Computed values

crystal  space group  theory  absorptive part of the interband relative permittivity at 3 eV  absorptive part of the interband relative permittivity at 5 eV
Sc2GeTe  R-3m  r²SCAN  13  7.5